Simulation summary

formula  functional  remark  result
single W adatom on 1 ML pseudomorphic Pd/Mo(110)  r2SCAN+rVV10  the added element's arrangement is assumed  dTS(ad–Pd), shortest, lowest-barrier hop 2.47 Å; adatom z coordinate at the saddle point of the easiest hop, with the clean surface's topmost atom at z = 0 2.01 Å; q_Bader(TS), lowest-barrier hop 0.42 e; absolute Hirshfeld spin moment of the adatom at the saddle point of the easiest hop 3.36 Bohr magnetons
a single Ru adatom on one layer of pseudomorphic Pd on W(110)  r2SCAN+rVV10  the added element's arrangement is assumed  shortest distance to an Pd atom at the most stable adsorption site 2.54 Å; adsorption height at the most stable site, measured from the clean surface's topmost atom 1.83 Å; Bader charge at the most stable site 0.16 e; size of the adatom's Hirshfeld spin moment at its lowest-energy binding site 2.75 Bohr magnetons
carbon adatom on palladium (111)  DFT (PBEsol)  -  shortest distance to an Pd atom at the most stable adsorption site 1.86 Å; adsorption height at the most stable site, measured from the clean surface's topmost atom 0.91 Å; Bader charge at the most stable site -0.21 e; size of the adatom's Hirshfeld spin moment at its lowest-energy binding site 0.00 Bohr magnetons; relative energy of the hcp site with respect to the fcc site -0.015 eV
single Pd atom adsorbed on a two-monolayer pseudomorphic Pd film on Ru(0001)  r2SCAN+rVV10  the added element's arrangement is assumed  dTS(ad–Pd), shortest, lowest-barrier hop 2.52 Å; adatom z coordinate at the saddle point of the easiest hop, with the clean surface's topmost atom at z = 0 2.00 Å; q_Bader(TS), lowest-barrier hop 0.06 e; absolute Hirshfeld spin moment of the adatom at the saddle point of the easiest hop 0.17 Bohr magnetons